First-principles data

compound & method & interfacial separation [Å] \\
\hline
Bi(0001) on WO3(−101) (monoclinic tungsten trioxide structure) & r2SCAN+rVV10 & 1.74 \\
Cu(001) on In2O3(01−12) (corundum structure) & r2SCAN+rVV10 & 1.81 \\
interface between Fe (110) and NaCl (001) & r2SCAN+rVV10 & 2.79 \\
Ag(001) on Al2O3(100) (β-gallia structure) & r2SCAN+rVV10 & 2.73 \\
interface between Pt$_3$Sn (111) and WO$_3$ (001) & r2SCAN+rVV10 & 2.06 \\
interface between CuPd (110) and CaCO$_3$ (10$\bar{1}$4) & r2SCAN+rVV10 & 2.32 \\
Pd(001) on MgTiO3(0001) (ilmenite structure) & r2SCAN+rVV10 & 2.04 \\
interface between Ni (001) and BeAl$_2$O$_4$ (100) & r2SCAN+rVV10 & 1.66 \\
interface between Mo (110) and B$_2$O$_3$ (01$\bar{1}$1) & r2SCAN+rVV10 & 1.98 \\
interface between Cu (001) and MgO (001) & r2SCAN+rVV10 & 2.56 \\
interface between Ag (111) and MoO$_3$ (100) & r2SCAN+rVV10 & 2.11 \\
interface between Cu (111) and SrHfO$_3$ (001) & r2SCAN+rVV10 & 1.90 \\